[rev-vdW-DF2] adsorbed BHF2 on Pt(111) (remark: some starts fell apart, so it may be short-lived): length of the longest F-B bond within the adsorbed species = 1.33 Å, intra-adsorbate B–H bond length = 1.20 Å